DFT results

With hybrid DFT (HSE06), we obtain for the N–Ga complex (NO–GaZr) in monoclinic O$_{2}$Zr (charge -1, spin 1/2, on the O site with 3 Zr at a mean 2.09 Å, about C1 symmetry, nucleus: O with 3 Zr at 2.04 to 2.17 Å, 2.96 Å from the atom with the most spin) (remark: this charge is never the stable one) a ¹⁷O HFC principal value A$_{ii}$ (lowest in magnitude) of -1.47 MHz, a principal component of A(¹⁷O) with the second-largest magnitude of -1.75 MHz, a ¹⁷O HFC principal value A$_{ii}$ (greatest in magnitude) of -12.4 MHz and a core-polarisation term of the isotropic ¹⁷O HFCC of 2.87 MHz.

With hybrid DFT (HSE06), we obtain for the Ta–N complex (TaHf–NO) in ordered Hf$_{0.5}$Zr$_{0.5}$O$_{2}$ (No. 7) (polar orthorhombic phase, Hf and Zr in alternate (001) planes, charge -1, spin 1/2, on the O site with 2 Hf and 2 Zr at a mean 2.19 Å, about C1 symmetry, nucleus: O with 1 Hf at 2.13 Å, 2 Zr at 2.13 to 2.19 Å and 1 Ta at 2.24 Å, 2.24 Å from the atom with the most spin) a ¹⁷O HFC principal value A$_{ii}$ (lowest in magnitude) of 3.23 MHz, a principal component of A(¹⁷O) with the second-largest magnitude of 5.21 MHz, a ¹⁷O HFC principal value A$_{ii}$ (greatest in magnitude) of -8.45 MHz and a core-polarisation term of the isotropic ¹⁷O HFCC of 1.93 MHz.

Calculations on the O–Ge complex (O$_{\mathrm{i}}$–Ge$_{\mathrm{Al}}$) in α-Al$_{2}$O$_{3}$ (No. 167) (charge 0, spin 1/2, about C1 symmetry, nucleus: O with 1 O at 1.85 Å and 3 Al at 1.85 to 2.01 Å, part of the defect and with the most spin) with hybrid DFT (HSE06) (remark: this charge is never the stable one) yield a ¹⁷O HFC principal value A$_{ii}$ (lowest in magnitude) of 32.6 MHz, a principal component of A(¹⁷O) with the second-largest magnitude of 33.2 MHz, a ¹⁷O HFC principal value A$_{ii}$ (greatest in magnitude) of -242 MHz and a core-polarisation term of the isotropic ¹⁷O HFCC of 77.7 MHz.

Calculations on the Ta–Al complex (TaHf–AlHf) in o-HfO$_{2}$ (No. 29) (charge -1, spin 1/2, about C1 symmetry, nucleus: O with 1 Ta at 2.04 Å and 2 Hf at 2.10 to 2.15 Å, 2.04 Å from the atom with the most spin) with hybrid DFT (HSE06) (remark: the electron may be partly the host's own) yield a ¹⁷O HFC principal value A$_{ii}$ (lowest in magnitude) of -4.61 MHz, a principal component of A(¹⁷O) with the second-largest magnitude of 7.36 MHz, a ¹⁷O HFC principal value A$_{ii}$ (greatest in magnitude) of 8.54 MHz and a core-polarisation term of the isotropic ¹⁷O HFCC of 1.39 MHz.

Calculations on the N–Ge complex (NO–GeY) in bixbyite O$_{3}$Y$_{2}$ (charge -1, spin 1/2, on the Y site with 6 O at a mean 2.28 Å, about C1 symmetry, nucleus: O with 1 Ge at 1.91 Å and 3 Y at 2.32 to 2.40 Å, 1.91 Å from the atom with the most spin) with hybrid DFT (HSE06) (remark: this charge is never the stable one) yield a ¹⁷O HFC principal value A$_{ii}$ (lowest in magnitude) of -46.8 MHz, a principal component of A(¹⁷O) with the second-largest magnitude of -47.0 MHz, a ¹⁷O HFC principal value A$_{ii}$ (greatest in magnitude) of -84.3 MHz and a core-polarisation term of the isotropic ¹⁷O HFCC of 9.26 MHz.

Calculations on Fe on Ga's site next to In on Ga's site in beta-Ga2O3 (C2/m) (charge 0, spin 5/2, on the Ga site with 6 O at a mean 2.00 Å and the Ga site with 6 O at a mean 2.00 Å, about C1 symmetry, nucleus: O with 3 Ga at 1.86 to 2.09 Å and 1 Fe at 2.07 Å, 2.07 Å from the atom with the most spin) with hybrid DFT (HSE06) yield a ¹⁷O HFC principal value A$_{ii}$ (lowest in magnitude) of -6.80 MHz, a principal component of A(¹⁷O) with the second-largest magnitude of -7.03 MHz, a ¹⁷O HFC principal value A$_{ii}$ (greatest in magnitude) of -15.8 MHz and a core-polarisation term of the isotropic ¹⁷O HFCC of 2.25 MHz.

Calculations on Sc substituting for Mg (ScMg) in MgO (charge 0, spin 1/2, about D4h symmetry, nucleus: O with 5 Mg at 2.02 to 2.11 Å and 1 Sc at 2.21 Å, 2.21 Å from the atom with the most spin, mean of 4 alike) with hybrid DFT (HSE06) yield a ¹⁷O HFC principal value A$_{ii}$ (lowest in magnitude) of 5.58 MHz, a principal component of A(¹⁷O) with the second-largest magnitude of 5.99 MHz, a ¹⁷O HFC principal value A$_{ii}$ (greatest in magnitude) of -7.31 MHz and a core-polarisation term of the isotropic ¹⁷O HFCC of 2.15 MHz.

With hybrid DFT (HSE06), we obtain for the S–N complex (SO–NO) in low quartz (O$_{2}$Si) (charge 0, spin 1/2, about C1 symmetry, nucleus: O with 2 Si at 1.61 to 1.62 Å, 3.12 Å from the atom with the most spin) a ¹⁷O HFC principal value A$_{ii}$ (lowest in magnitude) of -1.71 MHz, a principal component of A(¹⁷O) with the second-largest magnitude of -1.79 MHz, a ¹⁷O HFC principal value A$_{ii}$ (greatest in magnitude) of -5.15 MHz and a core-polarisation term of the isotropic ¹⁷O HFCC of 0.68 MHz.